1. gas-phase ion-pair formation e⁻ + Ti(iPr)(OMe)3 → Ti(OMe)3⁺ + iPr⁻ + e⁻: ωB97M-V//ωB97X-D3(BJ) (remark: not checked against measurements) reaction threshold energy from thermochemistry at 0 K 9.07 eV
2. clean TiN(100), H2 adsorbed on a full inhibitor layer of 3-hexyne (bound by hexyne → C6H9* + ½ H2; 2.8 per nm²), 1.78 nm² cell: rev-vdW-DF2//r2SCAN+rVV10 (remark: r2SCAN+rVV10 missed its lab check on layers' densities and losses) energy change on adsorption of the intact molecule (negative if bound) -0.17 eV
3. free-standing (101) slab of polar orthorhombic (Pca21) ZrO2 with 12 cation layers, polar axis c, with 1 × (OH⁻ added on the positive face and H⁺ added on the negative face) per 37 Å² cell: one-shot HSE06 on r2SCAN+rVV10 orbitals and geometries (remark: not checked against measurements; sensitive to the arrangement of H; the k-mesh can miss a band edge) depth of the bulk conduction band minimum below the vacuum level of the positive polar face 1.37 eV, electron affinity E_vac − EC (bulk EC, surface with negative bound polarization charge) 1.16 eV
4. gaseous Hf(NH3), name: amminehafnium: r2SCAN-D4//ωB97X-D3(BJ) (remark: not checked against measurements) IE_v 5.37 eV, IE_ad 5.28 eV